DFT results

Within DFT (PBEsol), Be (P63/mmc) (+1.2% uniaxial strain along [0001]) is found to have an out-of-plane (c-axis) ρλ product of 27.12 10⁻¹⁶ Ω m², an E_strained − E_unstrained of 1.385 meV per atom and a uniaxial stress (tension positive) of 4.680 GPa.
Within PET-OMAD-S (machine-learned potential), antiperovskite Sc3BIn is found to have a longitudinal wave velocity of the polycrystalline aggregate of 5.636 km/s, an aggregate shear-wave velocity VS of 3.294 km/s and a Debye characteristic temperature from elastic data of 401.1 K.
MoWC (Pmn21, #31) was studied in PET-OMAD-S (machine-learned potential) (remark: without LO-TO splitting), where its maximum zone-center phonon frequency (no LO-TO splitting) equals 684 cm⁻¹.
NaAu2 (P6/mmm, #191) was studied in r2SCAN meta-GGA, where its DOS within ~0.2 eV of EF equals 0.226 states/eV per atom and its avg. Fermi velocity vF equals 13.47 10⁵ m/s.